First-principles data

Q: What does LAK give for a neutral v(Se) center (site 4 of 5) in NbW3S3Se5 (#6) (24 atoms per supercell) (remark: doubtful: the average over energy may be far from the value at the Fermi level itself, and can even change the other way)?
A: The average DOS within approximately ±0.4 eV of the Fermi level is 0.168 states/eV per atom.